First-principles data

When interstitial O in amorphous InGaZnO4 of low density (5.24 g/cm³) (at a site where it rests at charge 0 as a peroxide ion, with O bonded to Ga at 1.91 Å, Ga at 1.95 Å, and O bonded to In at 2.17 Å, Fermi level at the conduction band minimum, against ½O2) is calculated with DD-PBE0 (remark: a learned potential made the glass; not checked against measurements, and a related check on crystals missed; one site in one model), the formation energy at charge 0 is 1.19 eV and the formation energy at charge -2 is -1.80 eV.
We ran r2SCAN+rVV10 on HfO2 in the monoclinic P21/c structure, Sn content 3.12% of cation sites, uncompensated oxygen-vacancy content 3.12% of oxygen sites (zero stress, one Hf31SnO62 special quasirandom structure (SQS)) (remark: not checked against measurements) and found that its Hill bulk modulus, B_H is 199 GPa and its G_VRH is 98 GPa.
When CF2 on bare TiN(111) (Ti termination) (coverage 1.08 per nm², reacted: split into CF (on Ti) and F (on Ti), 1 C-F bond opened) is calculated with r2SCAN+rVV10 (remark: this method missed its lab check; the slab's magnetism is unchecked; the slab's magnetism is probably much exaggerated; other products may be lower), the reactive chemisorption energy, gas-phase reference (negative = exothermic) is -6.50 eV.
We ran r2SCAN+rVV10 on rutile TiO2 with 2 Y_Ti and 1 V_O per 8-f.u. cell (most stable structure found, monoclinic Cm, (110) film epitaxially constrained to RuO2, axes referred to ideal rutile with a ≤ b) (remark: not checked against measurements; the rutile cell is partly reconstructed; for one orientation of the dopants; the cell is polar, so this may be a frozen ferroelectric's response; undoped rutile TiO2 comes out much too soft; includes local shifts around the defects) and found that its point-charge polarization with formal ionic charges is 1.5 μC/cm².